First-principles data

Crystal  Space group  Case  Theory  Remark  Result
H abstraction from SiH₃OC(CH₃)(CHC(CH₃)(O))* by the Ru/Si-terminated CsCl-type RuSi(110) surface to give SiH₂OC(CH₃)(CHC(CH₃)(O))* and H*  -  -  harmonic transition-state theory on r2SCAN+rVV10//rev-vdW-DF2  the same calculation in rev-vdW-DF2 missed its lab check on barriers; a lower, chelated state may have been missed; it probably has a faster way to split  lg(k_fwd/s⁻¹) at 200 °C 10.8; lg(k_fwd/s⁻¹) at 300 °C 11.3; lg(k_fwd/s⁻¹) at 400 °C 11.7
Al/Sc-terminated Al₃Sc(111) with adsorbed CH₃Cl  -  -  detailed balance with unit sticking on r2SCAN+rVV10//rev-vdW-DF2  the same calculation in rev-vdW-DF2 missed its lab check on binding energies  log₁₀ of the desorption rate coefficient in s⁻¹ at 200 °C 8.8; log₁₀ of the desorption rate coefficient in s⁻¹ at 300 °C 9.8; log₁₀ of the desorption rate coefficient in s⁻¹ at 400 °C 10.4
Ga₂O₃ in the amorphous phase  -  O atom (bonded to 3 Ga; 2.58 Å from the defect) at interstitial H (charge -1; as H on metal; nearest metals Ga at 1.7 Å, Ga at 1.8 Å, Ga at 2.6 Å, Ga at 3.2 Å and Ga at 3.4 Å)  r²SCAN  such values missed their lab check; a learned potential made the glass; usually not the lowest form at this charge  C_Q(¹⁷O) 5.64 MHz; asymmetry parameter η of the electric field gradient tensor 0.19
one Cr atom on free-standing graphene with a hexavacancy (one ring removed)  -  -  r2SCAN+rVV10  this method missed its lab check  Eb at the lowest-energy site, relative to the free atom (positive = bound) 6.00 eV; energy at the most stable site relative to bulk Cr -2.25 eV; ΔE_min (ref. adatom on pristine sheet) -5.58 eV
wurtzite ZnO with Mg on 33.3% of the cation sites  -  (0001) film at -1% biaxial strain, one quasi-random Zn32Mg16O48 cell, uniform polarization reversal through the layered hexagonal structure  GGA-PBEsol  -  ferroelectric polarization Ps along c, half of the total reversal 2P_s 86.9 μC/cm²
GaN(101̄0) slab with a single H adsorbed on every top-layer N and a single NH₂ on every top-layer Ga  -  band of the scissor of NH2 bonded to Ga (6 modes per cell), 1.0 nm² cell  rev-vdW-DF2  -  intensity-weighted average harmonic wavenumber 1514 cm^-1
gas-phase dissociation Se(tBu)Cl → SeCl + tBu  -  -  PBE0-D3(BJ)//ωB97X-D3(BJ)  not checked against measurements  D_0 2.42 eV
reduced-density amorphous InGaZnO₄ (ρ = 5.24 g cm⁻³)  -  H atom (neighbours In at 1.85 Å (which has 4 O), In at 2.12 Å (5 O); nearest O at 2.62 and 2.64 Å) at interstitial H (charge -1; as H on metal; nearest metals In at 1.9 Å, In at 2.1 Å, Ga at 3.1 Å, Zn at 3.3 Å and Zn at 3.5 Å)  LAK on r2SCAN geometries  such values missed their lab check, which had only other elements; a learned potential made the glass; usually not the lowest form at this charge  ²H NMR quadrupolar coupling parameter C_Q 0.059 MHz; asymmetry parameter η of the electric field gradient tensor 0.04
a shorted capacitor of tetragonal (P4mm) PbZr0.5Ti0.5O3 (001) between NbO2-ended SrNbO3(001) electrodes  -  17 cation planes thick, ending in PbO, ordered alloy, cubic perovskite SrNbO3 strained to fit the film, abrupt single-domain model  r2SCAN+rVV10  not checked against measurements; carriers spilled into the film in r2SCAN+rVV10, so barriers and fields reflect a pinned band edge, not the interface  zero-field polarization along the film normal for the mid-film geometry 80.5 μC/cm²
reaction Mo((CH3)3CN)2(N(CH3)2)2* → Mo(CH3C(CH2)(CH3)N)((CH3)3CN)(N(CH3)2)2* + H* on Si-terminated Mo3Si(110)  -  -  rev-vdW-DF2  this method puts whole depositions too far uphill  energy of reaction with all species adsorbed separately -0.11 eV
surface step PO(ads) → O(ads) + P(ads) on C54-phase TiSi₂(111) with Si termination  -  -  r2SCAN+rVV10//rev-vdW-DF2  the same calculation in rev-vdW-DF2 missed its lab check  Ea from the adsorbed reactant 0.20 eV
free-standing HfO₂ slab (parent phase: polar orthorhombic Pca21, orientation: (110), cation layers: 8)  -  polar axis c, at -1.5% biaxial strain, bare  HSE06 on r2SCAN+rVV10 geometries  not checked against measurements  surface energy (mean of both faces, relative to the equally strained crystal) 1.75 J/m^2; relative energy (unstrained monoclinic P21/c bulk taken as zero) 580.6 meV per cation; ΔE_bulk of the parent crystal at the same strain vs. the strain-free m-phase (P21/c) 98.6 meV per cation; absolute difference in E_vac between the top and bottom surfaces 0.00 eV
chlorine interstitial (Cl_i) in a-In-Ga-Zn-O with In:Ga:Zn = 4:1:1  -  at a site where it rests at charge -1 as a chloride ion, with Cl bonded to Zn at 2.31 Å, Zn at 2.52 Å, In at 2.63 Å, Fermi level at the conduction band minimum, against ½Cl2  HISS  a learned potential made the glass; not checked against measurements; one site in one model; includes a lasting rearrangement of the glass  formation energy in charge state -1 -1.71 eV
O_i in amorphous In₂O₃  -  at a site where it rests at charge 0 as a peroxide ion, with O bonded to In at 2.24 Å, In at 2.37 Å, In at 2.47 Å, and O bonded to In at 2.28 Å, In at 2.29 Å, In at 2.31 Å  HSE06 (relaxed in HSE06)  a learned potential made the glass; not checked against measurements, and a related check on crystals missed; one site in one model  effective correlation energy U -0.62 eV
a-In–Ga–Zn–O with cation ratio In:Ga:Zn = 5:1:3  -  O atom (of a hydroxyl; neighbours Zn at 2.02 Å (which has 4 O), In at 2.30 Å (5 O), In at 2.55 Å (6 O); H at 0.975 Å; 0.97 Å from the defect) at interstitial H (charge -1; as a hydroxyl; nearest metals Zn at 2.6 Å, In at 2.6 Å, Zn at 3.0 Å, In at 3.0 Å and In at 3.2 Å)  LAK ΔSCF on r2SCAN geometries  a learned potential made the glass; it may ionize in a larger cell; metals trap two of the electrons, and in HSE06 such forms are almost never as stable as charge +1; includes a lasting rearrangement of the glass; without the cell's charged background, about 0.2 eV higher per unit of positive charge  O 1s core-level binding energy shift relative to the O average in the defect-free film 0.77 eV
(321) twin boundary in rutile TiO2  -  -  r²SCAN  from thin grains and few k-points, so it can be tenths of an eV off; may depend on the cell's size; a lower structure may exist; the boundary is a wide layer  highest occupied state energy referenced to the bulk valence-band maximum -0.19 eV; lowest empty level relative to the bulk CBM 0.09 eV
monoclinic zirconium(IV) oxide  -  Nᵢ, charge -2, spin 1/2, about C1 symmetry, nucleus: O with 3 Zr at 2.04 to 2.15 Å, 2.51 Å from the atom with the most spin  HSE06  this charge is never the stable one  Fermi contact hyperfine coupling a_iso of ¹⁷O -12.5 MHz; ¹⁷O dipolar hyperfine coupling T (A∥ = a_iso + 2T) -7.27 MHz; N↑ − N↓ in the atom's Voronoi cell 0.042 electrons; s-orbital spin population in the atom's PAW sphere 0.002 electrons; local p-channel spin population (PAW-sphere projection) 0.034 electrons
Li2RhGa  F-43m  -  r²SCAN  not checked against measurements  squared Drude plasma energy 44.6 eV²
a-Al₂O₃ with an OH site density of 7.2 sites/nm²  -  reaction O-H* + MoO2Cl2 → O-MoO2Cl* + HCl at a full inhibitor layer of HCOOH (bound by HCOOH + OH* → CHO2* + H2O; 4.5 per nm²), 1.11 nm² cell  r2SCAN+rVV10  an unconfirmed saddle; one patch of a glass that a learned potential made; the slab has a lower form  Bader partial charge on the reacting O atom in the transition-state structure -1.37 e; Bader partial charge on the reacting H atom in the transition-state structure 0.44 e; Bader partial charge on the reacting Mo atom in the transition-state structure 2.62 e; Bader partial charge on the reacting Cl atom in the transition-state structure -0.47 e
cyclo-[C(CH(CH₃)₂)CH₂CH₂CH(CH₃)CHCH] on Ru(0001)  -  -  rev-vdW-DF2  -  q_Bader(ads) -0.27 e; ΔWF on adsorption, 1.59 nm² per adsorbate -1.02 eV; upper end of the adsorbate's harmonic vibrational spectrum 3015 cm^-1
gaseous NbOCl3⁺  -  doublet, cation of: trichlorooxoniobium  ωB97X-D3(BJ)  -  energy of zero-point vibrations 0.178 eV; lowest harmonic vibrational wavenumber 62 cm^-1; highest normal-mode frequency (harmonic) 736 cm^-1
clean CoSi₂(111) surface with Si–Co–Si trilayer termination  -  surface Si atom (bonded to 3 Co and 3 Si, and to N of the adsorbate; 0.1 Å below the adsorbate-free surface's top heavy atom) beside intact adsorbed NH2, coverage 0.91 per nm²  r2SCAN on r2SCAN+rVV10 geometries  -  Q_Bader of Si (ground state) 1.13 e; Bader charge of Si with the core hole (hole charge included) 0.27 e
scission of surface-bound CCHCH₂CHCCCH₂CO into surface-bound CH₂CCCHCH₂CHC and CO on Ir(111)  -  -  optB88-vdW//rev-vdW-DF2  not checked against measurements  energy of reaction with all species adsorbed separately -0.52 eV
bare NiAl (110) substrate  -  Cl atom (bonded to Ti, and to Al of the surface; one of 4 alike) of intact adsorbed TiCl4, coverage 1.08 per nm²  r2SCAN+rVV10  -  bond length d(Cl-Ti) 2.38 Å; d(Cl–Al_surf) 2.44 Å; vertical distance above the highest heavy atom of the adsorbate-free surface 2.6 Å